Compound & Space group & Theory & Volume per atom [Å³ per atom] \\
\hline
Tb6ErTe8 & No. 225 & r2SCAN & 31.0 \\
ordered PtIn$_{0.5}$Ga$_{0.5}$ & Pmmn, No. 59 & r2SCAN & 18.4 \\
ZnSnAsP & Cc & r2SCAN+rVV10 & 23.6 \\
Mn$_{2}$TiO$_{6}$ & P$\bar{3}$1m, No. 162 & r2SCAN & 9.4 \\